| crystal | system | method | remark | result |
|---|---|---|---|---|
| gaseous WS2 | name: tungsten disulfide | B2GP-PLYP-D3(BJ)//ωB97X-D3(BJ) | not checked against measurements; a ground state's spin is unsure | EA_vert 2.03 eV; adiabatic electron affinity 2.29 eV |
| gaseous PtS | name: platinum monosulfide | PBE0-D3(BJ)//ωB97X-D3(BJ) | not checked against measurements; includes a large, rough spin-orbit shift | EA_vert 2.06 eV; adiabatic electron affinity 2.08 eV; vertical electron detachment energy of the anion 2.14 eV |
| gaseous TiCl2I | name: dichloroiodotitanium | r2SCAN-D4//ωB97X-D3(BJ) | not checked against measurements; probably a little low, as the bonds to iodine come out too short | EA_vert 1.69 eV; vertical electron detachment energy of the anion 2.38 eV |
| gaseous CrOF2 | name: difluorooxochromium | CCSD(T)//ωB97X-D3(BJ) | not checked against measurements | EA_vert 1.64 eV; adiabatic electron affinity 2.21 eV; vertical electron detachment energy of the anion 2.80 eV |
| gaseous Mo(CO)2(NO) | name: dicarbonyl(nitrosyl)molybdenum | B2GP-PLYP-D3(BJ)//ωB97X-D3(BJ) | not checked against measurements; spin-contaminated; an electronic state is unsure; lacks the spin-orbit correction | EA_vert 1.21 eV |
| gaseous InHI2 | name: hydridodiiodoindium | CCSD(T)//ωB97X-D3(BJ) | not checked against measurements; probably a little low, as the bonds to iodine come out too short | EA_vert 0.66 eV; vertical electron detachment energy of the anion 2.60 eV |
| gaseous GaClI2 | name: chlorodiiodogallium | r2SCAN-D4//ωB97X-D3(BJ) | not checked against measurements; probably a little low, as the bonds to iodine come out too short | EA_vert 0.90 eV; vertical electron detachment energy of the anion 3.09 eV |
| gaseous NiS | name: nickel monosulfide | B2GP-PLYP-D3(BJ)//ωB97X-D3(BJ) | not checked against measurements; the double hybrid and the other functionals disagree; spin-contaminated; an electronic state is unsure; not a one-electron transition, so may not be a spectrum's first strong band | EA_vert 0.99 eV |
| gaseous Rh(OH) | name: hydroxorhodium | B2GP-PLYP-D3(BJ)//ωB97X-D3(BJ) | not checked against measurements; not a one-electron transition, so may not be a spectrum's first strong band | EA_vert 0.89 eV |
| gaseous Ru(OAc) | name: (acetato)ruthenium | ωB97M-V//ωB97X-D3(BJ) | not checked against measurements; not a one-electron transition, so may not be a spectrum's first strong band | EA_vert 0.74 eV; vertical electron detachment energy of the anion 1.12 eV |
| gaseous COI2 | name: diiodooxocarbon | B2GP-PLYP-D3(BJ)//ωB97X-D3(BJ) | not checked against measurements | EA_vert 0.92 eV; adiabatic electron affinity 2.39 eV; vertical electron detachment energy of the anion 3.54 eV |
| gaseous Ni(MeCp)H | name: hydrido(methylcyclopentadienyl)nickel | r2SCAN-D4//ωB97X-D3(BJ) | not checked against measurements; the double hybrid and the other functionals disagree | EA_vert 0.96 eV; adiabatic electron affinity 1.02 eV |
| gaseous NiO | name: nickel monoxide | r2SCAN-D4//ωB97X-D3(BJ) | not checked against measurements | EA_vert 1.45 eV |
| gaseous WCl5(NCO) | name: pentachloro(isocyanato)tungsten | ωB97M-V//ωB97X-D3(BJ) | not checked against measurements; far from the other functionals | EA_vert 4.17 eV; adiabatic electron affinity 4.40 eV; vertical electron detachment energy of the anion 4.58 eV |
| gaseous GeI | name: iodogermylidyne radical | r2SCAN-D4//ωB97X-D3(BJ) | not checked against measurements; probably a little low, as the bonds to iodine come out too short | EA_vert 1.41 eV; vertical electron detachment energy of the anion 1.67 eV |
| gaseous NbI | name: niobium monoiodide | r2SCAN-D4//ωB97X-D3(BJ) | not checked against measurements; probably a little low, as the bonds to iodine come out too short | EA_vert 1.24 eV |